Simulation summary

HSE06 on r²SCAN geometries gives an O atom (bonded to 1 Ga and 2 Zn; 3.33 Å from the defect) at an O vacancy holding one H (charge +1; as H on metal; the missing O was bonded to 2 In and 1 Ga; nearest metals Ga at 1.8 Å, In at 2.0 Å, In at 2.4 Å, Zn at 3.2 Å and Zn at 3.3 Å) in non-crystalline InGaZnO₄ formed by cooling at 3 kelvin per picosecond (remark: such values missed their lab check; a learned potential made the glass) an oxygen-17 quadrupolar coupling C_Q of 3.80 MHz.